r2SCAN+U shifted to the HSE06 gap predicts that Zn₂Mo₃O₈ (P6₃mc, hexagonal) has a direct-transition absorption onset at α = 1 × 10⁴ cm⁻¹ of 2.92 eV, a calculated energy difference ΔE (absorption onset minus band gap) of 0.00 eV, a direct-transition absorption onset at α = 10 × 10⁴ cm⁻¹ of 3.05 eV, a direct absorption coefficient at 589 nm of 0.00 per μm and a limiting efficiency of a 0.5-micrometre-thick solar cell based on the direct absorption spectrum of 5.5 %.

r2SCAN+rVV10 gives C₃₄H₂₄Cl₂O₆ (P1̄, triclinic) a calculated band gap of 2.59 eV.